Computed values

Gd5Ni3 [P63/mcm, #193] | GGA-PBE | magnetization M: 0.00 μB per atom